According to WC, L1₁-ordered CuPt (+1% [0001] uniaxial strain) has an electronic density of states near the Fermi level (within about 0.2 eV) of 0.437 states/eV per atom and a mean carrier speed at the Fermi energy of 7.288 10⁵ m/s.